Simulation summary

crystal; symmetry; system; method; remark; calculated Eg [eV]
ordered Rb0.5K0.5BiO2(100) surface; C2; 9.8 Å film; hybrid DFT (HSE06); -; 3.20
CaAuZn3; -; slab model of the (100) surface, about 8 Å thick, with Cu for the outermost Au; hybrid DFT (HSE06); -; 0.00
Ti4Ru; R-3m; (10-10) surface, 6.4 Å film; hybrid DFT (HSE06); -; 0.00
MgTa4Rh5; P4/mmm; (110) surface, 8.2 Å film; hybrid DFT (HSE06); -; 0.00
CuAlSTe(010) surface; Cc; 4.0 Å film; HSE03; -; 3.05
ScAl5N6(10-10) surface; P31m; 14.3 Å film; hybrid DFT (HSE06); -; 4.29
HfTi2Al4; I4/mmm; (101) surface, 12.4 Å film; hybrid DFT (HSE06); -; 0.00
FeCr2Se4(110) surface; C2/m; 17.0 Å film; hybrid DFT (HSE06); doubtful: the run may have ended in a false, metastable or unconverged electronic or spin state; 0.00